Computed values

DFT-HSE06 run on m-hafnium(IV) oxide, B incorporated on the Hf sublattice, charge 0, spin 1/2, about C1 symmetry, nucleus: O with 3 Hf at 2.05 to 2.10 Å, 2.83 Å from the atom with the most spin finished: smallest-magnitude principal value of the ¹⁷O hyperfine tensor = -1.65 MHz, intermediate-magnitude principal value of the ¹⁷O hyperfine tensor = -1.83 MHz, ¹⁷O principal hyperfine coupling constant (largest in magnitude) = -8.76 MHz, core-polarization contribution to the ¹⁷O isotropic hyperfine coupling constant = 1.62 MHz
DFT-HSE06 run on alpha-quartz SiO2 (space group P3221), As on Si's site next to a vacancy of O, charge 0, spin 1/2, about C1 symmetry, nucleus: O with 1 Si at 1.60 Å and 1 As at 1.78 Å, 4.56 Å from the atom with the most spin finished: smallest-magnitude principal value of the ¹⁷O hyperfine tensor = -83.3 MHz, intermediate-magnitude principal value of the ¹⁷O hyperfine tensor = -83.5 MHz, ¹⁷O principal hyperfine coupling constant (largest in magnitude) = -119 MHz, core-polarization contribution to the ¹⁷O isotropic hyperfine coupling constant = 8.26 MHz